Calculated properties

NbPt2Cu (P4/mmm) was studied in r2SCAN, where its formation energy per atom equals -0.5 eV/atom.